| compound | symmetry | method | surface energy [J/m2] |
|---|---|---|---|
| tetragonal CeOs2Si2(001) slab | I4/mmm, #139 | r2SCAN | 1.59 |